When anatase-type TiO2 with Te occupying 1 of the Ti sites in 16 formula units (stress-free, space group C2, the ideal anatase cell's axes a ≤ b) is calculated with r²SCAN+rVV10 (remark: not checked against measurements; functionals give different space groups), the cell length a is 3.797 Å, the lattice parameter b is 3.797 Å, the cell parameter along the c axis is 9.619 Å, the volume per formula unit is 34.67 Å3 and the largest deviation of α, β or γ from 90° is 0.5 degrees. When an O atom (neighbours Ga at 1.82 Å (which has 3 O), Ga at 1.89 Å (4 O), In at 2.12 Å (6 O); 3.03 Å from the defect) at an O vacancy (charge +1; the missing O was bonded to 1 In and 2 Ga; nearest metals In at 2.1 Å, Ga at 2.2 Å, Ga at 2.4 Å, Ga at 3.2 Å and In at 3.8 Å) in amorphous multicomponent oxide with In, Ga and Zn cations in a mole ratio of 3:2:1 is calculated with LAK on r²SCAN geometries (remark: not checked against measurements; a learned potential made the glass; this form is never the stable one in HSE06), the A_iso(¹⁷O) is -74.0 MHz, the ¹⁷O HFC tensor principal value of least magnitude is -62.8 MHz, the ¹⁷O HFC tensor principal value of intermediate magnitude is -63.0 MHz and the largest-magnitude principal component of the oxygen-17 hyperfine interaction is -96.2 MHz. When Pt replacing Ta (PtTa) in B-tantalum pentoxide is calculated with G0W0@r²SCAN + r²SCAN relaxation energies (remark: spin-orbit coupling matters here, and is left out; less sure for a partly filled d or f shell; the host's gap is unsure; not converged with the cell's size; not checked against measurements), the acceptor ionization energy (0/-) is 1.25 eV. When the reaction O-H* + Hf(NEtMe)4 → O-Hf(NEtMe)3* + HNEtMe (first ligand exchange) on hydroxylated bixbyite In2O3(111) with 3.4 bridging OH/nm² (1.78 nm² cell) is calculated with r²SCAN+rVV10, the interatomic distance of the newly created Hf-O bond in the reaction product is 2.01 Å. When gaseous ScCl is calculated with PBE0-D3(BJ) (remark: a ground state's spin is unsure), the E(S = 1) − E(S = 0) is -9.9 kJ mol⁻¹. We ran r²SCAN ΔSCF on an O atom (neighbours Ga at 1.84 Å (which has 4 O), Ga at 1.84 Å (4 O), Zn at 2.05 Å (4 O); 2.13 Å from the defect) at an O vacancy (charge +2; the missing O was bonded to 1 Ga and 2 Zn; nearest metals Ga at 1.9 Å, Zn at 2.9 Å, Ga at 2.9 Å, Zn at 3.0 Å and Zn at 3.1 Å) in a-GaZnO (Ga:Zn = 2:1) (remark: not checked against measurements; a learned potential made the glass; without the cell's charged background, about 0.2 eV higher per unit of positive charge) and found that its ΔEB(O 1s) with respect to the pristine-film O average is 0.26 eV. When N bound to the Al vacancy in Ru2Al3 in I4/mmm, #139 (the lowest of the inequivalent Al sites, N next to 1 Al and 4 Ru) is calculated with r2SCAN, the Bader charge on N is -1.28 e and the Bader atomic volume of nitrogen is 10.0 Å3. When an ordered monolayer of the carboxylic acid C9H18O2 (R-COOH → RCOO* + ½ H2, R = octyl) on pristine TiN(100) (4.48 molecules per nm², 2 per cell) is calculated with rev-vdW-DF2 (remark: this kind of calculation missed its lab check), the molecular layer thickness, taken as the vertical distance from the uncoated surface's top atom to the layer's top atom, H not counted is 10.9 Å. We ran r²SCAN+rVV10 on rescaled rev-vdW-DF2 geometries on Si substituting for one Ru atom 2.3 Å beneath the stepped Ru(10-15) surface (remark: the same calculation in rev-vdW-DF2 missed its lab check on pure metals) and found that its substitution energy E_sub (Si on the Ru site, elemental solid reference states) is -1.03 eV and its segregation energy E_seg with respect to the same type of site at a depth of 3.9 Å (negative if this site is favoured) is -0.55 eV. We ran rev-vdW-DF2 on the reaction CCC* → C2* + C* on Si-terminated tetragonal MoSi2(112) and found that its carbon–carbon distance in the transition structure (bond being broken) is 2.03 Å, its magnitude of the TS imaginary frequency with the slab atoms held fixed is 333 1/cm, its Bader charge on the adsorbate in the transition state (net) is -3.99 e and its zero-point energy contribution to the forward activation barrier is -0.08 eV. We ran harmonic transition-state theory on optB88-vdW//rev-vdW-DF2 on the decomposition of surface-bound AlH2F to surface-bound AlH2 and fluorine adatom on W(110) (remark: the same calculation in rev-vdW-DF2 missed its lab check on barriers) and found that its log10 of the forward rate constant in s⁻¹ at 200 °C is 0.5, its log10 of the forward rate constant in s⁻¹ at 300 °C is 2.6, its log10 of the forward rate constant in s⁻¹ at 400 °C is 4.1, its log10 of the reverse rate coefficient in s⁻¹ per surface site at 300 °C, for unit coverages of the reacting species is 10.8 and its log10 of the reaction probability per gas-surface collision at 300 °C is 0.0. When the reaction MoCl5 → MoCl4* + Cl* at a full inhibitor layer of CF3COOH (bound by CF3COOH → C2OF3* + O* + ½ H2; 3.9 per nm²), less one molecule per cell, on clean Mo(110) surface (1.54 nm² cell, gas at 10 Pa) is calculated with transition-state theory on optB88-vdW//r²SCAN+rVV10 (remark: not checked against measurements; from a constrained structure, not a true saddle; the inhibitors move aside, over an unknown barrier; the product can fall back, so it assumes a further step that takes 1 s; with estimated vibrations), the log10 of net reaction events per site per second at 250 °C, disregarding competing reactions is -1.0, the log10 of net reaction events per site per second at 400 °C, disregarding competing reactions is -2.5 and the log10 of net reaction events per site per second at 550 °C, disregarding competing reactions is -4.6. When the reaction AlH* → Al* + H* on Al/Sc-terminated Al3Sc(111) is calculated with rev-vdW-DF2 (remark: this method puts whole depositions too far uphill), the surface reaction energy ΔE, each adsorbate in its own cell is -0.26 eV. When the gas-phase dissociative electron attachment e⁻ + AlMe(OMe)2 → Al(OMe)2 + CH3⁻ is calculated with B2GP-PLYP-D3(BJ)//ωB97X-D3(BJ) (remark: not checked against measurements), the thermochemical threshold at 0 K is 3.56 eV. When the decomposition of surface-bound CH2CCCH2CHC to surface-bound CH2CCCHCHC and hydrogen adatom on Ir(211) is calculated with r²SCAN+rVV10//rev-vdW-DF2 (remark: the same calculation in rev-vdW-DF2 missed its lab check), the activation energy from the adsorbed reactant is 1.15 eV. When a Ga atom (bonded to 4 O at 1.80 to 1.87 Å) (the lower in coupling of 2 such) in amorphous multicomponent oxide with In, Ga and Zn cations in a mole ratio of 1:3:2 (defect-free, quenched sample 7) is calculated with HSE06 on r²SCAN geometries (remark: such values missed their lab check; a learned potential made the glass), the C_Q (e²qQ/h) of ⁷¹Ga is -12.4 MHz.